Calculations on N on O's site next to Ta on Hf's site in HfZrO4 (Pc) (polar orthorhombic phase, Hf and Zr in alternate (001) planes, charge -1, spin 1/2, on the O site with 2 Hf and 2 Zr at a mean 2.19 Å, about C1 symmetry, nucleus: Zr with 6 O at 2.07 to 2.28 Å and 1 N at 2.09 Å, 3.42 Å from the atom with the most spin) with PBEsol on HSE06 geometries (remark: hardly checked against measurements for such a metal; the isotropic part is numerically unsure by about 3 MHz; the isotropic part lacks core polarization) yield a ⁹¹Zr isotropic hyperfine coupling constant of -3.73 MHz.